Calculated properties

[collision-limit rate theory on ωB97M-V//ωB97X-D3(BJ)] gas-phase ligand-exchange reaction Ta(CH3O)5 + Zn(C2H5)2 → Ta(C2H5)(CH3O)4 + Zn(C2H5)(CH3O) (remark: not checked against measurements; no saddle was found, and the real rate may be far lower): log10 of an upper bound on the rate constant in cm³ molecule⁻¹ s⁻¹ (100 °C, high-pressure limit) = -19.4, log10 of an upper bound on the rate constant in cm³ molecule⁻¹ s⁻¹ (200 °C, high-pressure limit) = -17.2, log10 of an upper bound on the rate constant in cm³ molecule⁻¹ s⁻¹ (300 °C, high-pressure limit) = -15.7, log10 of an upper bound on the rate constant in cm³ molecule⁻¹ s⁻¹ (400 °C, high-pressure limit) = -14.6
[collision-limit rate theory on r2SCAN-D4//ωB97X-D3(BJ)] gas-phase ligand-exchange reaction ScH2Cl + SiH4 → ScH3 + SiH3Cl (remark: not checked against measurements; no saddle was found, and the real rate may be far lower): log10 of an upper bound on the rate constant in cm³ molecule⁻¹ s⁻¹ (100 °C, high-pressure limit) = -30.6, log10 of an upper bound on the rate constant in cm³ molecule⁻¹ s⁻¹ (200 °C, high-pressure limit) = -26.1, log10 of an upper bound on the rate constant in cm³ molecule⁻¹ s⁻¹ (300 °C, high-pressure limit) = -23.1, log10 of an upper bound on the rate constant in cm³ molecule⁻¹ s⁻¹ (400 °C, high-pressure limit) = -21.0
[collision-limit rate theory on PW6B95-D3(BJ)//ωB97X-D3(BJ)] the gas-phase ligand exchange InHCl2 + BH3 → InH2Cl + BH2Cl (remark: not checked against measurements; no saddle was found, and the real rate may be far lower): log10 of an upper bound on the rate constant in cm³ molecule⁻¹ s⁻¹ (100 °C, high-pressure limit) = -9.9, log10 of an upper bound on the rate constant in cm³ molecule⁻¹ s⁻¹ (200 °C, high-pressure limit) = -9.7, log10 of an upper bound on the rate constant in cm³ molecule⁻¹ s⁻¹ (300 °C, high-pressure limit) = -9.6, log10 of an upper bound on the rate constant in cm³ molecule⁻¹ s⁻¹ (400 °C, high-pressure limit) = -9.5
[collision-limit rate theory on PW6B95-D3(BJ)//ωB97X-D3(BJ)] protolytic elimination of HF from AlF3 + CH3SH to form Al(CH3S)F2 in the gas phase (remark: the same calculation in ωB97M-V missed its lab check on rates; no saddle was found, and the real rate may be far lower): log10 of an upper bound on the rate constant in cm³ molecule⁻¹ s⁻¹ (100 °C, high-pressure limit) = -19.4, log10 of an upper bound on the rate constant in cm³ molecule⁻¹ s⁻¹ (200 °C, high-pressure limit) = -17.3, log10 of an upper bound on the rate constant in cm³ molecule⁻¹ s⁻¹ (300 °C, high-pressure limit) = -15.9, log10 of an upper bound on the rate constant in cm³ molecule⁻¹ s⁻¹ (400 °C, high-pressure limit) = -15.0
[collision-limit rate theory on PBE0-D3(BJ)//ωB97X-D3(BJ)] protolytic elimination of HBr from TaH3Br2 + H2 to form TaH4Br in the gas phase (remark: the same calculation in ωB97M-V missed its lab check on rates; no saddle was found, and the real rate may be far lower): log10 of an upper bound on the rate constant in cm³ molecule⁻¹ s⁻¹ (100 °C, high-pressure limit) = -35.3, log10 of an upper bound on the rate constant in cm³ molecule⁻¹ s⁻¹ (200 °C, high-pressure limit) = -29.5, log10 of an upper bound on the rate constant in cm³ molecule⁻¹ s⁻¹ (300 °C, high-pressure limit) = -25.7, log10 of an upper bound on the rate constant in cm³ molecule⁻¹ s⁻¹ (400 °C, high-pressure limit) = -23.0